Computed values

monoclinic K₂AsS₃ in C2/m / a thermal average over PBEsol's bands (fitted to HSE06's) / electron conductivity effective mass: 1.17 m₀